Computed values

tetragonal Nb3Bi (#129) | r²SCAN | enthalpy of formation -0.02 eV atom⁻¹
trigonal ordered PdIn0.75Ga0.25 (#144) | r²SCAN | V/N 17.2 Å³/atom
tetragonal CrNb4S4 (#87) | r²SCAN | shear modulus of elasticity 40 GPa | Young's modulus 109 GPa
Hf5B6 (Cmmm), dilute Cu solute | r²SCAN | solution enthalpy ΔH_sol of copper 0.99 eV | E_sol(Cu) at the solubility limit 1.45 eV | change in crystal volume on incorporating a single copper impurity 9.2 Å3 | excess of the dissolution enthalpy at saturation over its element-referenced value 0.46 eV
Rb22Zn5As10O (P-1), (010) surface | r²SCAN+rVV10 | γ_surf 0.27 J m-2
LiBiS2 (Cmme) | r²SCAN+rVV10 | enthalpy of formation -0.87 eV atom⁻¹
monoclinic RbCu(SH)2 (#5) | r²SCAN | crystallographic density D_x 2.59 g/cc | energy relative to competing phases 44 meV per atom | E_coh 3.06 eV atom⁻¹
trigonal LiTi2Ta6Nb10C15S6 (#157) | r²SCAN | shear modulus of elasticity 86 GPa | Young's modulus 210 GPa
Na3As (P63/mmc), (10-10) surface | r²SCAN+rVV10 (remark: may be polar) | γ_surf 0.72 J m-2
Tb4As2Se3 (Cm) | HSE (remark: 4f levels left out) | calculated band gap 0.61 eV
Ba3Ga2O6 (I4/mmm), (110) surface | r²SCAN | γ_surf 0.65 J m-2
orthorhombic Li2Ba2CdTe3F2 (#44) | r²SCAN | enthalpy of formation -2.16 eV atom⁻¹